First-principles data

* Sr4OF6 (space group P42/nmc): DFT (r2SCAN) Sr phonon band center 148 cm-1, O phonon band center 358 cm-1, F phonon band center 241 cm-1